First-principles data

bare α-Al2O3(0001), ordered monolayer of the alcohol C10H5F17O (R-OH → RO* + H*, R = 1H,1H,2H,2H-perfluorodecyl, H* on a surface anion), 2.56 molecules per nm², 1 per cell by rev-vdW-DF2 → number of gauche bonds in the tails 1 per cell, mean number of bonds to the surface 2 per molecule, bond length from the molecule's O to the surface's Al 1.75 Å, bond length from the molecule's F to the surface's Al 2.00 Å
Σ9 (114)[1-10] symmetric tilt boundary in fcc Cu by DFT (PBEsol) (remark: not checked against measurements; a lower structure may exist; may depend on the cell's size) → work of separation 3.29 J/m²
TiSi2 [Cmcm], Si vacancy by r2SCAN + transition-state theory with r2SCAN vibrations (remark: this method missed its lab check on diffusion in compounds) → log10 of the defect's own diffusion coefficient in cm²/s at 300 °C (along a) -10.1
2H-MoSe2, boron at an interstitial site, using elemental reference phases for the atomic chemical potentials by rev-vdW-DF2 with HSE06 band edges (remark: a lower state may be missing; not checked against measurements) → formation energy with Fermi level in mid gap 2.67 eV, most stable charge with Fermi level in mid gap 0.00 e